Calculated properties

Compound; Symmetry; Method; Conduction-band effective mass [m_0]
Ca6Bi3IBr2; #12; HSE06; 0.21
Ba2Sr2Bi2O; I4/mmm; PBEsol; 0.17
scandium indium yttrium nitride Sc2InYN4; #99; mBJ; 0.41
CdHg2SnTe4; I-4; r²SCAN; 0.24
strontium ruthenium zinc hydride SrRuZnH6; #160; PBEsol; 0.80
InSiS3; #162; rVV10; 0.18
barium aluminum selenide BaAl2Se4; #40; r2SCAN+D4; 0.77
magnesium lanthanum niobium oxide Mg2LaNbO6; #87; PBEsol; 0.33